Crystal, Case, Functional, Remark, Result
"reaction in which HF, acting with the H₃O⁺ cation, splits the Al–O bond of Al(OH)₂(H₂O)–OSi(OH)₃ (a cluster model of aluminum silicate) in water", "3 further explicit waters, etchant at 1 mol/L, its parts already together, a path on which the metal first binds the new group", ωB97M-V/SMD//B3LYP-D4, "this method missed its lab check; the metal has fewer neighbors than in many solids, so may react far more easily than its film; the metal may hold too few waters; ωB97M-V's barriers on metals are below measured ones; forms with a further bridge, which can be much lower, were left out", gas-phase electronic term ΔE‡_gas of the Gibbs energy of activation at 25 °C 125.6 kJ/mol; contribution of implicit solvation to the free energy of activation at 25 °C -50.6 kJ/mol; zero-point correction to the Gibbs free energy barrier at 25 °C -2.6 kJ/mol; ΔH_therm contribution to ΔG‡(25 °C) -5.3 kJ/mol; entropic contribution (−TΔS‡) to the Gibbs free energy of activation at 25 °C 9.5 kJ/mol
"Si0.5Ge0.5(100)-(2×1), with one H on each dimer atom", "C atom (in C5H11O2; bonded to H, 2 O and C) of reacted tBuCOOH (turned into C5H11O2 (with H from the slab, on Si)), coverage 0.82 per nm²", HSE06 ΔSCF on r2SCAN+rVV10 geometries, one random arrangement of the alloy; other products may be lower, C 1s XPS binding energy referred to the vacuum level of the surface before adsorption and calibrated to a single measured peak 292.40 eV
SiH₂Cl₂ on the hydroxylated (0001) surface of hexagonal La₂O₃ carrying 10.0 OH groups per nm², "coverage 0.83 per nm², intact", HSE06-D3//r2SCAN+rVV10, "not checked against measurements; partly dissociated, with a bond stretched by over 18%; one of several forms of this termination; the surface is metastable, as it has a lower form; at best metastable, as a reacted form is lower in r2SCAN+rVV10; a bond of the surface opens", "adsorption energy, negative when adsorption is favourable -2.31 eV"
polar orthorhombic (Pca21) HfO2 with La on 12.5% of the cation sites and F on 6.25% of the anion sites, "stress-free, one quasi-random Hf28La4O60F4 cell", r2SCAN+rVV10, -, average volume per cation 34.83 Å^3; mean polar displacement of the anions from their fluorite sites 0.270 Å
V_Mo–V_Te divacancy in free-standing monolayer 2H-MoTe₂, -, dielectric-dependent range-separated hybrid r2SCAN, -, upper limit of the stable charge-state range 1 e; lowest accessible stable charge state q -2 e
the reaction iPr-amd* → CH3CH(CH3)NCCH3* + CH3CH(CH3)N* on Al-terminated θ-CuAl2(001), "iPr-amd: N,N'-diisopropylacetamidinate", rev-vdW-DF2, -, C-N bond length in the transition state (breaking bond) 1.96 Å; modulus of the imaginary harmonic frequency of the transition structure on a rigid slab 266 cm^-1; net charge on the adsorbate at the saddle point (Bader partitioning) -2.39 e; ZPVE correction to the forward barrier height -0.11 eV
a-SiCN:H with 39 at.% H (modeled as Si₃₆N₂₂C₂₈H₅₄), "one Ar atom, at one cell's bottleneck, centred 2.02 Å from the nearest atom of the undisturbed glass, closest contact Ar to H 2.22 Å", r2SCAN+rVV10, not checked against measurements; the glass is a bond-switching model, "permeation barrier (highest point on the lowest-barrier path through the glass, relative to the free gas) 0.60 eV; diffusion barrier (highest point on the lowest-barrier path through the glass, relative to the lowest-energy site) 0.71 eV; ZPVE contribution to the permeation energy barrier 0.02 eV"
[Ru(C₆H₄NO₂)(H₂O)₄]2+ in water, "octahedral, doublet, ligand bound by 1 carboxyl O and 1 ring N; ligand, in any protonation state: picolinate", B3LYP-D4/C-PCM with no outer waters, -, r(Ru–O_carboxyl) 1.972 Å; length of the bond between Ru and the ring N of the ligand 2.033 Å; shortest Ru–O(water) distance 2.040 Å; longest Ru–O(aqua) distance 2.136 Å